Within r²SCAN, the (310) surface of Ta19Pt3Zn8 [Cm] is found to have a surface energy of 2.40 J/m2. trigonal Hg6MoP13Te [P-3] was studied in r2SCAN+rVV10, where its average volume per atom equals 21.3 A^3/atom. Experiment gives MgSiO3 (enstatite, Pbca) a band gap of 8.8 eV (300 K, normal-incidence specular reflectance). magnesium metasilicate post-perovskite [Cmcm] was studied in HSE06, where its computed Eg (direct) equals 7.03 eV. orthorhombic Nb7O20V [Immm] was studied in PBEsol, where its ρ equals 4.40 g/cc and its energy relative to competing phases equals 59 meV per atom. orthorhombic La2NiSi2 [Cmcm] was studied in r²SCAN, where its ρ equals 5.76 g/cc, its energy relative to competing phases equals 154 meV per atom, its cohesive energy equals 5.00 eV per atom and its total DOS at the Fermi energy equals 0.60 per eV per atom. Within HSE06, as a correction to r2SCAN+rVV10, the (0001) surface plane of rhombohedral AgNbO3 (silver niobium oxide) [R-3] (against: water) is found to have a HSE06-calculated ionization energy (IE) of 6.23 eV and an electron affinity (EA) from the HSE06 hybrid functional of 2.37 eV. Within r²SCAN, orthorhombic N4TiZr2 [Pnma] is found to have an average volume per atom of 11.6 A^3/atom. Within HSE06, RbCoSe2 [C2/c] is found to have a computed electronic band gap of 1.38 eV. trigonal B16MgN16 [P3m1] was studied in r²SCAN, where its K0 equals 361 GPa. In the lab, La (P63/mmc) shows a work function of 3.3 eV (thermal work function). Within r²SCAN, the (20-21) surface of dhcp La [P63/mmc] is found to have an E_vac − EF of 3.03 eV. Within G₀W₀@HSE06 with spin-orbit coupling, cubic HgRh2S4 [Fd-3m] (start: HSE06) is found to have a computed electronic band gap of 1.77 eV. RbLiBaCaH6 [F-43m] was studied in r²SCAN, where its average volume per atom equals 15.5 A^3/atom. A neutral vacancy on the N sublattice in delta′-dititanium nitride was studied in PBEsol, where its M_tot(with vacancy) − M_tot(pristine) equals 0.00 Bohr magnetons. Within r2SCAN+rVV10, trigonal B3N3Na2Se4Sn3 [P321] is found to have a computed Eg (direct) of 0.49 eV. Within r²SCAN, monoclinic Ag9S8Sr3 [Pc] is found to have an average volume per atom of 22.3 A^3/atom. Within r²SCAN, monoclinic Al2AsSbSe4Zn4 [C2] is found to have an enthalpy of formation of -0.68 eV per atom.